Computed values

Within PBEsol, phosphorus on the oxygen site (2-fold site) in InNaGe2O6 pyroxene (1 in 24) is found to have a total magnetic moment per cell of 1 μ_B and a maximum local spin moment of 0.395 μ_B. Gold on the platinum site in Pd6PtCr in P4/mmm, #123 (1 in 4) was studied in PBEsol, where its DOS near E_F (about ±0.4 eV) equals 1.331 states/eV per atom, its near-E_F spin polarization equals 31.10 % and its maximum local spin moment equals 2.682 μ_B.